Calculated properties

When CaMg2P2 (P-3m1) (-2.4% uniaxial strain along [0001]) is calculated with r²SCAN, the average transverse strain is 0.445 %.
When Li2Nb2Se3S (P3m1) (+1.5% uniaxial strain along [11-20]) is calculated with HSE, the average transverse strain is -0.332 %.
When hexagonal lanthanum oxide (P-3m1) (+1.5% uniaxial strain along [1-100]) is calculated with r²SCAN, the average transverse strain is -0.614 %.
When BaTiNb2O8 (P-3m1) (+1.5% uniaxial strain along [11-20]) is calculated with r²SCAN, the average transverse strain is -0.535 %.
When 3R-molybdenum disulfide (+1% uniaxial strain along [1-100]) is calculated with HSE06+D3, the average transverse strain is -0.214 %.
When ZrTi2AgN (P4/mmm) (+1% uniaxial strain along [110]) is calculated with r²SCAN, the average transverse strain is -0.259 %.
We ran r²SCAN on NaRhS2 (P-3m1) (-1% uniaxial strain along [11-20]) and found that its average transverse strain is 0.281 %.
When delta′-niobium nitride (P6_3/mmc) (-1.6% uniaxial strain along [0001]) is calculated with r²SCAN, the average transverse strain is 0.324 %.
We ran r²SCAN on Ga3AlP2Sb2 (R3m) (-1.2% uniaxial strain along [11-20]) and found that its average transverse strain is 0.311 %.
When ordered Sn0.3Si0.7 (I-4m2) (+3% uniaxial strain along [110]) is calculated with r²SCAN, the average transverse strain is -0.821 %.
When beta-tellurium trioxide (+3% uniaxial strain along [0001]) is calculated with r²SCAN, the average transverse strain is -1.253 %.
When CsZn4BiAs2 (P4/mmm) (+1% uniaxial strain along [001]) is calculated with r²SCAN, the average transverse strain is -0.192 %.
We ran r²SCAN on iridium oxide (IrO2) (P4_2/mnm) (+1% uniaxial strain along [110]) and found that its average transverse strain is -0.166 %.
We ran HSE on chalcopyrite silver gallium selenide (I-42d) (+2.4% uniaxial strain along [110]) and found that its average transverse strain is -0.843 %.
When wurtzite BP (P63mc) (-1.2% uniaxial strain along [0001]) is calculated with r²SCAN, the average transverse strain is 0.051 %.
When ScInAlN3 (P3m1) (-1.5% uniaxial strain along [1-100]) is calculated with r²SCAN, the average transverse strain is 0.375 %.